{"compound": "hexagonal Al₅C₃N (0001)/tetragonal InGaP₂ (112) [zincblende (110)] stack", "method": "r²SCAN+rVV10", "work of separation [J/m²]": 0.51, "shortest distance across [Å]": 2.45, "interface dipole [eV]": -0.55}
{"compound": "α-MoB (001)/fluorite-type RaF₂ (110) stack", "method": "r²SCAN+rVV10", "remark": "this method failed a lab check: work of separation", "work of separation [J/m²]": 0.44}
{"compound": "In (101) on top of Hf-terminated SrHfO₃ (010) (orthorhombic perovskite type)", "method": "r²SCAN+rVV10", "remark": "this method failed a lab check: a work of adhesion's change between two substrates", "work of separation [J/m²]": 0.71, "work of adhesion (at most twice the metal's surface energy) [J/m²]": 0.71, "contact angle [degrees]": 69}
{"compound": "Fm-3m Ag(100) on Pnma LaYO3(100)", "method": "r²SCAN+rVV10", "remark": "this method failed a lab check: work of separation", "work of separation [J/m²]": 1.01}
{"compound": "rhombohedral BaTiO₃ (112̄0)/cubic InSb (110) stack", "method": "r²SCAN+rVV10", "work of separation [J/m²]": 0.60, "shortest distance across [Å]": 2.13, "interface dipole [eV]": -0.65}
{"compound": "P41212 Ti5Si4(001) on Fm-3m ZrN(100)", "method": "r²SCAN+rVV10", "work of separation [J/m²]": 2.69, "shortest distance across [Å]": 2.04, "contact potential [eV]": 2.24}
{"compound": "Rh (111) on top of YF₃ (111) (β-YF3 type)", "method": "r²SCAN+rVV10", "remark": "this method failed a lab check: a work of adhesion's change between two substrates", "work of separation [J/m²]": 0.71, "work of adhesion (at most twice the metal's surface energy) [J/m²]": 0.71, "contact angle [degrees]": 137}
{"compound": "rock-salt NdN (100)/spinel ZnCr₂O₄ (100) stack", "method": "r²SCAN+rVV10", "work of separation [J/m²]": 1.93, "shortest distance across [Å]": 1.84, "interface dipole [eV]": -1.70}